| Compound | System | Theory | Remark | d(O_ads–Mo_surf), shortest [Å] | C–H bond distance in the adsorbate [Å] | C–O bond distance in the adsorbate [Å] |
|---|---|---|---|---|---|---|
| CH3O* on N(CH3)2-precovered Mo(110), 4.5 N(CH3)2 nm⁻² | 1.12 nm² cell | rev-vdW-DF2 | the layer rearranges into a higher form than its reference, and a lower one may exist | 2.12 | 1.10 | 1.43 |